{"formula": "orthorhombic Co2ScZn", "sg": "No. 63", "xc": "GGA-PBEsol", "a [Å]": 5.694, "lattice constant b [Å]": 8.430, "lattice parameter c [Å]": 4.241, "crystal density [g/cm^3]": 7.448, "mean nearest-neighbour distance [Å]": 2.503, "average distance from Zn to its 12 nearest neighbors [Å]": 2.631}
{"formula": "tetragonal Co8Cr", "sg": "No. 139", "case": "Ni incorporated on the Co sublattice (Ni_Co) (next to 11 Co and 1 Cr), 1 of 24 replaced", "xc": "r²SCAN", "remark": "doubtful: the cells may be in different spin or electronic states, so their differences needn't come from the stated change", "a [Å]": 7.493, "lattice parameter c [Å]": 3.523, "average distance from the impurity site to the 12 nearest atoms [Å]": 2.493, "change in average atomic volume [%]": -1.575}
{"formula": "B2 ZnZr", "case": "Cu incorporated on the Zn sublattice (Cu_Zn), 1 of 16 replaced", "xc": "r²SCAN", "a [Å]": 3.320, "average distance from the impurity site to the 8 nearest atoms [Å]": 2.849, "change in average atomic volume [%]": -0.296}
{"formula": "monoclinic BiLuO3", "sg": "No. 9", "case": "Sb incorporated on the Bi sublattice (Sb_Bi) (3-fold site), 1 of 8 replaced", "xc": "GGA-PBEsol", "a [Å]": 10.15, "lattice constant b [Å]": 6.030, "lattice parameter c [Å]": 10.40, "average distance from the impurity site to the 3 nearest atoms [Å]": 2.036, "change in average atomic volume [%]": 0.033}
{"formula": "WC-type NNb", "experiment": "a = 2.95, c = 2.772 Å (WC type, N-deficient, NbN0.80-NbN0.90)", "xc": "r²SCAN", "a [Å]": 2.953, "lattice parameter c [Å]": 2.876}
{"formula": "rhombohedral NSc2Sn", "sg": "No. 166", "xc": "r²SCAN", "a [Å]": 3.298, "lattice parameter c [Å]": 21.64, "crystal density [g/cm^3]": 5.441, "mean nearest-neighbour distance [Å]": 2.451, "minimum atomic pair distance r_min [Å]": 2.238}
{"formula": "orthorhombic Ag2O4W", "sg": "No. 58", "case": "Cd incorporated on the Ag sublattice (Cd_Ag) (site 3 of 4), 1 of 16 replaced", "xc": "r²SCAN", "a [Å]": 6.255, "lattice constant b [Å]": 10.08, "lattice parameter c [Å]": 11.93, "average distance from the impurity site to the 2 nearest atoms [Å]": 2.175, "change in average atomic volume [%]": -0.639}
{"formula": "tetragonal O4V2Zn", "case": "As incorporated on the Zn sublattice (As_Zn), 1 of 4 replaced", "xc": "r²SCAN", "remark": "not the ground state", "a [Å]": 5.919, "lattice parameter c [Å]": 8.621, "average distance from the impurity site to the 4 nearest atoms [Å]": 2.021, "change in average atomic volume [%]": 2.623}
{"formula": "tetragonal BiHfZr", "sg": "No. 107", "xc": "r²SCAN", "a [Å]": 3.778, "lattice parameter c [Å]": 9.750}
{"formula": "tetragonal Hf3Pd5", "sg": "No. 123", "case": "Ni incorporated on the Pd sublattice (Ni_Pd) (site 2 of 3), 1 of 20 replaced", "xc": "r²SCAN", "a [Å]": 3.415, "lattice parameter c [Å]": 11.69, "average distance from the impurity site to the 10 nearest atoms [Å]": 2.768, "change in average atomic volume [%]": -0.742}
{"formula": "KMnF3", "sg": "I4/mcm", "case": "Cu substituting for Mn, 1 in 8", "xc": "r²SCAN", "a [Å]": 5.880, "lattice parameter c [Å]": 8.267, "average distance from the impurity site to the 6 nearest atoms [Å]": 2.064, "change in average atomic volume [%]": -1.280}
{"formula": "ZrTiTa2Si8", "sg": "Amm2", "xc": "r²SCAN", "a [Å]": 7.193, "lattice constant b [Å]": 3.580, "lattice parameter c [Å]": 14.11}
{"formula": "ThIrSi3", "sg": "I4mm", "case": "Ga substituting for Si (5-fold site), under -2% of biaxial strain in the (001) plane (on the ordered crystal's own axes), 16.7% Ga", "xc": "GGA-PBEsol", "a [Å]": 4.152, "lattice parameter c [Å]": 9.965, "average distance from the impurity site to the 5 nearest atoms [Å]": 2.555, "change in average atomic volume [%]": 1.281}
{"formula": "rhombohedral Ca4ClIN2", "sg": "No. 166", "case": "As incorporated on the N sublattice (As_N), 1 of 8 replaced", "xc": "r²SCAN", "a [Å]": 3.808, "lattice parameter c [Å]": 41.65, "average distance from the impurity site to the 6 nearest atoms [Å]": 2.715, "change in average atomic volume [%]": 4.613}
{"formula": "rhombohedral KMo6S8", "sg": "No. 148", "experiment": "a = 9.24, c = 11.57 Å (rhombohedral, hexagonal axes)", "xc": "r²SCAN", "a [Å]": 9.342, "lattice parameter c [Å]": 11.70}
{"formula": "6H-ZnS", "sg": "P63mc", "case": "Ti substituting for Zn (site 1 of 3), 1 in 18", "xc": "r²SCAN", "a [Å]": 3.821, "lattice parameter c [Å]": 18.76, "average distance from the impurity site to the 4 nearest atoms [Å]": 2.440, "change in average atomic volume [%]": 1.180}